DFT results

Within r2SCAN with HSE06 band edges, Au in an interstitial position in alpha-quartz GeO₂ (space group P3₁21) (growth conditions chosen to minimise the dopant's formation energy, Au chemical potential 0 eV referenced to the element) (remark: a lower state may be missing; an unsure finite-size correction; not checked against measurements) is found to have a formation energy with Fermi level at valence band top (charge +3) of -2.93 eV and a formation energy with Fermi level at valence band top (charge +2) of -2.12 eV.
Within r2SCAN+rVV10, Ti-alloyed polar Pca2₁ Hf₀.₇₅Zr₀.₂₅O₂ with Ti on 6.25% of cation sites (unstressed, disorder represented by a single Hf₂₃Zr₇Ti₂O₆₄ quasirandom cell) is found to have an effective coordination number of Ti of 6.0, a mean bond length of Ti of 2.022 Å, an effective coordination number of Hf of 6.8, a mean bond length of Hf of 2.130 Å, an effective coordination number of Zr of 6.8 and a mean bond length of Zr of 2.141 Å.
Within DFT-HSE06, a Ge dopant on an Al site complexed with a N-site vacancy in w-AlN (charge -3, spin 1/2, about Cs symmetry, nucleus: Al with 3 N at 1.91 to 1.92 Å and 1 Ge at 2.37 Å, 2.37 Å from the atom with the most spin) (remark: the isotropic part lacks core polarization) is found to have an isotropic ²⁷Al hyperfine coupling a of -22.5 MHz and an axial ²⁷Al hyperfine coupling b (A∥ = a + 2b) of 1.33 MHz.
An O atom (bonded to 4 In; 3.73 Å from the defect) at interstitial H (charge -1; as a hydroxyl; nearest metals Zn at 2.6 Å, Zn at 2.6 Å, In at 2.7 Å, In at 2.7 Å and Zn at 3.0 Å) in In-Zn-O in the amorphous phase (In:Zn at. ratio 1:1) was studied in HSE06 on r2SCAN geometries (remark: such values missed their lab check; a learned potential made the glass; it may ionize in a larger cell; metals trap two of the electrons, and in HSE06 such forms are almost never as stable as charge +1; includes a lasting rearrangement of the glass), where its quadrupole coupling C_Q of ¹⁷O equals 1.30 MHz.
Within r2SCAN+rVV10, the reaction Sn* + 4 F* + 2 HI(g) → Sn vacancy + SnF2I2(g) + 2 HF(g) at a top Sn atom (originally bonded to 5 O and 1 F) on fluorinated (110)-oriented rutile SnO₂ with a surface fluorine concentration of 9.3 atoms nm⁻² (1.29 nm² slab cell) (remark: this method missed its lab check on which materials etch; sensitive to the slab's thickness) is found to have an overall reaction energy per atom removed of 4.57 eV.
Within rev-vdW-DF2, atomic O adsorbed on Mo(110) precovered with 2.3 acac per nm² (1.75 nm² cell, acac: acetylacetonate) (remark: the layer has a lower arrangement that the search missed) is found to have a net Bader charge on the adsorbate of -1.09 e, a work function change on adsorption of -0.06 eV and a highest harmonic wavenumber of the adsorbate of 489 cm-1.
C in an interstitial position in Al₈SbAs₇ (space group F4̄3m) (ordered alloy) was studied in DD-RSH-CAM (remark: a lower state may be missing; this method missed its lab check), where its transition level above valence band (+1/0) equals 0.39 eV and its transition level below conduction band (+1/0) equals 1.39 eV.
Within r2SCAN+rVV10 on rescaled r2SCAN geometries, the V_Ta–B complex in Ta₄N₅ (space group I4/m) (remark: not checked against measurements) is found to have a log10 of the vacancies per host atom needed to trap half of the B (100 °C) of -29.4, a log10 of the vacancies per host atom needed to trap half of the B (400 °C) of -16.5 and a log10 of the vacancies per host atom needed to trap half of the B (800 °C) of -10.5.